DFT results

Al4TeSeS2 in P3m1 (+3% uniaxial strain along [11-20]) was studied in PBE+D3(BJ), where its unit-cell edge length a equals 3.734 Å, its cell parameter along the c axis equals 16.03 Å, its mass density equals 3.190 g/cm3, its average nearest-neighbor distance equals 2.437 Å, its shortest S–neighbor distance in the first coordination shell equals 2.360 Å and its longest S bond length in the first coordination shell equals 2.389 Å. Within PBE+D3(BJ), Bi-2212 (Bi2Sr2CaCu2O8) in I4/mmm, #139 (under 1.5 GPa pressure) is found to have a unit-cell edge length a of 3.711 Å, a cell parameter along the c axis of 30.67 Å, a mass density of 6.985 g/cm3, an average nearest-neighbor distance of 2.149 Å, a shortest Bi–neighbor distance in the first coordination shell of 2.055 Å and a longest Bi bond length in the first coordination shell of 2.055 Å. In experiments on Bi2Sr2CaCu2O8 (2212, I4/mmm) at ambient pressure, the density is 6.4 g/cm³. In experiments on Bi2Sr2CaCu2O8 (Bi2212, I4/mmm) at ambient pressure, a = 3.814 Å (approximate, pseudo-tetragonal cell).